{"compound": "L12 Al3Lu(111) roughened by 0.5 monolayer of its own atoms on random lattice sites", "system": "mean of 2 samples, 120 Å² surface cell", "method": "LAK + Boltzmann transport", "remark": "the same calculation in r2SCAN missed its lab check on pure metals", "non-specularity 1 − p of electron scattering (0 if specular)": 0.864, "thickness-normalised excess resistivity Δρ·d for one surface of a thick film [μΩ cm nm]": 19.10}
{"compound": "P21/m AuAl(010) with one adsorbed H atom per cell", "system": "160 Å² surface cell, cell with β = 92°", "method": "PBEsol with spin–orbit coupling + Boltzmann transport", "remark": "the same calculation in r2SCAN missed its lab check on pure metals; a wider cell would probably scatter more", "non-specularity 1 − p of electron scattering (0 if specular)": 0.320, "⟨Δρ·d⟩ per surface, average over current directions, thick film [μΩ cm nm]": 6.70, "Δρ·d per surface, thick-film limit, I ∥ [100] [μΩ cm nm]": 9.18, "added resistivity times thickness per surface of a thick film (current perpendicular to [100]) [μΩ cm nm]": 4.22, "non-specular (diffuse) scattering cross section per defect [Å²]": 15.5, "Δ(ρt) relative to the clean surface, per defect per nm² [μΩ cm nm]": 3.24}
{"compound": "F/CoSi₂(100), Si-terminated, CaF2-type substrate, one adsorbed F atom per cell", "system": "113 Å² surface supercell", "method": "LAK + Boltzmann transport", "remark": "the same calculation in r2SCAN missed its lab check on pure metals; the bare face reconstructs in this cell", "non-specularity 1 − p of electron scattering (0 if specular)": 0.673, "thickness-normalised excess resistivity Δρ·d for one surface of a thick film [μΩ cm nm]": 10.96, "non-specular (diffuse) scattering cross section per defect [Å²]": 3.9, "Δ(ρt) relative to the clean surface, per defect per nm² [μΩ cm nm]": 0.64}
{"compound": "MnP-type NiSi(010) with one adsorbed Ti atom per cell", "system": "114 Å² surface cell", "method": "r2SCAN + Boltzmann transport", "remark": "this method missed its lab check on pure metals", "non-specularity 1 − p of electron scattering (0 if specular)": 0.773, "⟨Δρ·d⟩ per surface, average over current directions, thick film [μΩ cm nm]": 16.77, "Δρ·d per surface, thick-film limit, I ∥ [100] [μΩ cm nm]": 12.98, "Δρ·d per surface, thick-film limit, I ∥ [001] [μΩ cm nm]": 20.56, "non-specular (diffuse) scattering cross section per defect [Å²]": 43.3, "Δ(ρt) relative to the clean surface, per defect per nm² [μΩ cm nm]": 9.39}
{"compound": "bcc W(100) with one adsorbed Ta atom per cell", "system": "161 Å² surface cell", "method": "PBEsol + Boltzmann transport", "remark": "the same calculation in r2SCAN missed its lab check; the bare face reconstructs in this cell", "non-specularity 1 − p of electron scattering (0 if specular)": 0.682, "thickness-normalised excess resistivity Δρ·d for one surface of a thick film [μΩ cm nm]": 11.80, "non-specular (diffuse) scattering cross section per defect [Å²]": 32.6, "Δ(ρt) relative to the clean surface, per defect per nm² [μΩ cm nm]": 5.64}
{"compound": "fcc Ir(100) with one adsorbed O atom per cell", "system": "118 Å² surface cell", "method": "r2SCAN + Boltzmann transport", "remark": "this method missed its lab check", "non-specularity 1 − p of electron scattering (0 if specular)": 0.444, "thickness-normalised excess resistivity Δρ·d for one surface of a thick film [μΩ cm nm]": 3.29, "non-specular (diffuse) scattering cross section per defect [Å²]": 21.0, "Δ(ρt) relative to the clean surface, per defect per nm² [μΩ cm nm]": 1.56}
{"compound": "Pd/Si-terminated Fe2P-type Pd2Si(0001) with one adsorbed H atom per cell", "system": "cut with its top layer 1.75 Å above the next (Pd/Si) layer, termination variant 1, 145 Å² surface cell", "method": "LAK + Boltzmann transport", "remark": "the same calculation in r2SCAN missed its lab check on pure metals", "non-specularity 1 − p of electron scattering (0 if specular)": 0.218, "thickness-normalised excess resistivity Δρ·d for one surface of a thick film [μΩ cm nm]": 10.50, "non-specular (diffuse) scattering cross section per defect [Å²]": 23.2, "Δ(ρt) relative to the clean surface, per defect per nm² [μΩ cm nm]": 11.16}
{"compound": "C54 TiSi2(001) with one surface Si vacancy per cell", "system": "157 Å² surface cell, with a the shortest axis and c the longest", "method": "LAK + Boltzmann transport", "remark": "the same calculation in r2SCAN missed its lab check on pure metals; the bare face reconstructs in this cell; includes a change of the whole surface's reconstruction", "non-specularity 1 − p of electron scattering (0 if specular)": 0.472, "⟨Δρ·d⟩ per surface, average over current directions, thick film [μΩ cm nm]": 7.73, "Δρ·d per surface, thick-film limit, I ∥ [100] [μΩ cm nm]": 8.09, "Δρ·d per surface, thick-film limit, I ∥ [010] [μΩ cm nm]": 7.37, "non-specular (diffuse) scattering cross section per defect [Å²]": 32.0, "Δ(ρt) relative to the clean surface, per defect per nm² [μΩ cm nm]": 5.24}
{"compound": "TiN/Ru₂Al₃(110) interface with a thin melt-quenched TiN layer on Os₂Al₃-type Ru₂Al₃", "system": "44×10¹⁴ atoms/cm² in the layer, 2-sample average, 155 Å² lateral cell", "method": "PBEsol + Boltzmann transport", "remark": "the same calculation in r2SCAN missed its lab check on pure metals; a learned potential made the layer; so thin a layer can crystallize, which makes the result depend on the cell", "non-specularity 1 − p of electron scattering (0 if specular)": 0.804, "⟨Δρ·d⟩ per surface, average over current directions, thick film [μΩ cm nm]": 39.80, "Δρ·d per surface, thick-film limit, I ∥ [11̄0] [μΩ cm nm]": 25.18, "Δρ·d per surface, thick-film limit, I ∥ [001] [μΩ cm nm]": 54.42}
{"compound": "Mo-terminated A15 Mo3Al(111) with a flat, clean surface", "system": "primitive 2D unit cell of the surface", "method": "LAK + Boltzmann transport", "remark": "the same calculation in r2SCAN missed its lab check on pure metals", "non-specularity 1 − p of electron scattering (0 if specular)": 1.236, "thickness-normalised excess resistivity Δρ·d for one surface of a thick film [μΩ cm nm]": 27.96, "pre-relaxation diffuseness 1 - p of electron scattering (0 if perfectly specular)": 1.227, "resistivity size-effect coefficient per surface, Δρ × t, thick-film limit, diffuse limit (p = 0) [μΩ cm nm]": 22.62}
{"compound": "fcc Cu(100) with an ordered adlayer of one O atom per two primitive surface cells", "system": "c(2×2) pattern, 13 Å² surface cell", "method": "r2SCAN + Boltzmann transport", "remark": "this method missed its lab check; the layer's order was imposed", "non-specularity 1 − p of electron scattering (0 if specular)": 0.099, "thickness-normalised excess resistivity Δρ·d for one surface of a thick film [μΩ cm nm]": 1.13}
{"compound": "Si-terminated NiSi₂(111) (CaF2 structure) after random C deposition to an areal density of 8.0 atoms/nm² and a post-deposition anneal", "system": "ensemble average of 2 samples, bulk truncated with the top layer 0.78 Å above the next (Ni) layer, lateral cell area 151 Å²", "method": "PBEsol + Boltzmann transport", "remark": "the same calculation in r2SCAN missed its lab check on pure metals", "non-specularity 1 − p of electron scattering (0 if specular)": 0.762, "thickness-normalised excess resistivity Δρ·d for one surface of a thick film [μΩ cm nm]": 21.59}
{"compound": "step-free, uncovered HfSi(010) surface (FeB prototype)", "system": "primitive 2D unit cell of the surface", "method": "LAK + Boltzmann transport", "remark": "the same calculation in r2SCAN missed its lab check on pure metals", "non-specularity 1 − p of electron scattering (0 if specular)": 0.349, "⟨Δρ·d⟩ per surface, average over current directions, thick film [μΩ cm nm]": 23.66, "Δρ·d per surface, thick-film limit, I ∥ [001] [μΩ cm nm]": 27.63, "Δρ·d per surface, thick-film limit, I ∥ [100] [μΩ cm nm]": 19.46, "pre-relaxation diffuseness 1 - p of electron scattering (0 if perfectly specular)": 0.361, "resistivity size-effect coefficient per surface, Δρ × t, thick-film limit, diffuse limit (p = 0) [μΩ cm nm]": 67.74}
{"compound": "Mo/Si-terminated A15 Mo3Si(100) roughened by a half-monolayer strip of its own atoms between two straight steps", "system": "steps about 14.7 Å apart, 143 Å² surface cell", "method": "PBEsol + Boltzmann transport", "remark": "the same calculation in r2SCAN missed its lab check on pure metals", "non-specularity 1 − p of electron scattering (0 if specular)": 0.509, "⟨Δρ·d⟩ per surface, average over current directions, thick film [μΩ cm nm]": 10.10, "thick-film resistivity increase times thickness per surface for current along [010], parallel to the steps [μΩ cm nm]": 4.21, "thickness times the resistivity added by one surface of a thick film, for current crossing the steps along [001] [μΩ cm nm]": 15.88}
{"compound": "Al-covered hcp Ru(0001), coverage of one Al atom per surface cell", "system": "101 Å² surface supercell", "method": "PBEsol + Boltzmann transport", "remark": "the same calculation in r2SCAN missed its lab check", "non-specularity 1 − p of electron scattering (0 if specular)": 0.321, "thickness-normalised excess resistivity Δρ·d for one surface of a thick film [μΩ cm nm]": 2.31, "non-specular (diffuse) scattering cross section per defect [Å²]": 29.0, "Δ(ρt) relative to the clean surface, per defect per nm² [μΩ cm nm]": 2.09}
{"compound": "bcc Mo(211) roughened by 0.25 monolayer of its own atoms on random lattice sites", "system": "mean of 2 samples, 146 Å² surface cell", "method": "LAK + Boltzmann transport", "remark": "the same calculation in r2SCAN missed its lab check", "non-specularity 1 − p of electron scattering (0 if specular)": 0.744, "⟨Δρ·d⟩ per surface, average over current directions, thick film [μΩ cm nm]": 8.83, "Δρ·d per surface, thick-film limit, I ∥ [11̄1̄] [μΩ cm nm]": 7.93, "Δρ·d per surface, thick-film limit, I ∥ [011̄] [μΩ cm nm]": 9.72}
{"compound": "Pmmn Cu3Al(100) with a flat, clean surface", "system": "92 Å² surface cell, with the a axis shorter than b", "method": "PBEsol + Boltzmann transport", "remark": "the same calculation in r2SCAN missed its lab check on pure metals", "non-specularity 1 − p of electron scattering (0 if specular)": 0.100, "⟨Δρ·d⟩ per surface, average over current directions, thick film [μΩ cm nm]": 1.61, "Δρ·d per surface, thick-film limit, I ∥ [001] [μΩ cm nm]": 1.24, "Δρ·d per surface, thick-film limit, I ∥ [010] [μΩ cm nm]": 1.99, "pre-relaxation diffuseness 1 - p of electron scattering (0 if perfectly specular)": 0.103, "resistivity size-effect coefficient per surface, Δρ × t, thick-film limit, diffuse limit (p = 0) [μΩ cm nm]": 16.14}
{"compound": "θ-CuAl₂(110) (Al-term.) + 1 O(ads) per cell", "system": "cut with its top layer 1.35 Å above the next (Al) layer, termination variant 1, 163 Å² surface cell", "method": "PBEsol + Boltzmann transport", "remark": "the same calculation in r2SCAN missed its lab check on pure metals", "non-specularity 1 − p of electron scattering (0 if specular)": 0.536, "⟨Δρ·d⟩ per surface, average over current directions, thick film [μΩ cm nm]": 6.69, "Δρ·d per surface, thick-film limit, I ∥ [001] [μΩ cm nm]": 5.26, "Δρ·d per surface, thick-film limit, I ∥ [11̄0] [μΩ cm nm]": 8.14, "non-specular (diffuse) scattering cross section per defect [Å²]": 25.9, "Δ(ρt) relative to the clean surface, per defect per nm² [μΩ cm nm]": 3.24}
{"compound": "TiN/ScAl(110) interface with a thin melt-quenched TiN layer on CsCl-type ScAl", "system": "44×10¹⁴ atoms/cm² in the layer, 2-sample average, 128 Å² lateral cell", "method": "r2SCAN + Boltzmann transport", "remark": "this method missed its lab check on pure metals; a learned potential made the layer; the bare face reconstructs in this cell; so thin a layer can crystallize, which makes the result depend on the cell", "non-specularity 1 − p of electron scattering (0 if specular)": 0.489, "⟨Δρ·d⟩ per surface, average over current directions, thick film [μΩ cm nm]": 18.43, "Δρ·d per surface, thick-film limit, I ∥ [001] [μΩ cm nm]": 17.94, "Δρ·d per surface, thick-film limit, I ∥ [11̄0] [μΩ cm nm]": 18.92}
{"compound": "rough fcc Rh(100) surface with 0.75 monolayer of self-adatoms randomly distributed over lattice sites", "system": "averaged over 2 configurations, surface cell area 116 Å²", "method": "LAK + Boltzmann transport", "remark": "the same calculation in r2SCAN missed its lab check", "non-specularity 1 − p of electron scattering (0 if specular)": 0.872, "thickness-normalised excess resistivity Δρ·d for one surface of a thick film [μΩ cm nm]": 5.75}
{"compound": "bcc Mo(110) under a thin melt-quenched Ru layer", "system": "28×10¹⁴ atoms/cm² in the layer, 2-sample average, 112 Å² lateral cell", "method": "LAK + Boltzmann transport", "remark": "the same calculation in r2SCAN missed its lab check; a learned potential made the layer; so thin a layer can crystallize, which makes the result depend on the cell; the samples are probably one ordered structure", "non-specularity 1 − p of electron scattering (0 if specular)": 0.396, "⟨Δρ·d⟩ per surface, average over current directions, thick film [μΩ cm nm]": 4.31, "Δρ·d per surface, thick-film limit, I ∥ [001] [μΩ cm nm]": 5.48, "Δρ·d per surface, thick-film limit, I ∥ [11̄0] [μΩ cm nm]": 3.14}
{"compound": "fcc Ir(110) under a thin melt-quenched Al2O3 layer", "system": "layer of 52 atoms per nm², mean of 2 samples, 125 Å² surface cell", "method": "PBEsol with spin–orbit coupling + Boltzmann transport", "remark": "the same calculation in r2SCAN missed its lab check; a learned potential made the layer", "non-specularity 1 − p of electron scattering (0 if specular)": 0.679, "⟨Δρ·d⟩ per surface, average over current directions, thick film [μΩ cm nm]": 4.99, "Δρ·d per surface, thick-film limit, I ∥ [11̄0] [μΩ cm nm]": 3.97, "Δρ·d per surface, thick-film limit, I ∥ [001] [μΩ cm nm]": 6.02}
{"compound": "adatom-roughened NiAl(110) (CsCl prototype, host atoms on random lattice sites, θ = 0.5 ML)", "system": "averaged over 2 configurations, surface cell area 93 Å²", "method": "LAK + Boltzmann transport", "remark": "the same calculation in r2SCAN missed its lab check on pure metals", "non-specularity 1 − p of electron scattering (0 if specular)": 0.773, "⟨Δρ·d⟩ per surface, average over current directions, thick film [μΩ cm nm]": 10.75, "Δρ·d per surface, thick-film limit, I ∥ [001] [μΩ cm nm]": 7.98, "Δρ·d per surface, thick-film limit, I ∥ [11̄0] [μΩ cm nm]": 13.53}
{"compound": "fcc Ag(111) with one adsorbed Ag atom per cell", "system": "117 Å² surface supercell", "method": "r2SCAN + Boltzmann transport", "remark": "this method missed its lab check", "non-specularity 1 − p of electron scattering (0 if specular)": 0.278, "thickness-normalised excess resistivity Δρ·d for one surface of a thick film [μΩ cm nm]": 4.27, "non-specular (diffuse) scattering cross section per defect [Å²]": 20.6, "Δ(ρt) relative to the clean surface, per defect per nm² [μΩ cm nm]": 3.16}